interstitial H near the interfaces of SiO2 on 4H-SiC(0001) and (000-1), 1.2 Å into the amorphous SiO2 from interface 1, the Si face, (0001), of 4H-SiC against SiO2, bonded to 1 C at charge +2, bonded to 1 Si at charge -1 by HISS (remark: one site in one model; the same calculation in HSE06 missed its lab check) → transition level above valence band of 4H-SiC (+1/0) 1.93 eV
missing O atom near the interface of Al2O3 with 4H-SiC(0001), interface 1, 4H-SiC (0001) (Si face)/amorphous Al2O3, d = 4.8 Å into the Al2O3, site bonded to 4 Al atoms by r2SCAN (remark: one site in one model; a metastable level in HSE06; a lower structure may be missing; the same calculation in HSE06 missed its lab check) → transition level above valence band of 4H-SiC (+2/+1) 1.33 eV